{"formula": "AlSc3N", "sg": "No. 221", "xc": "GGA-PBEsol", "mean density of states in a window of roughly ±0.4 eV centred on EF [states/eV per atom]": 0.428}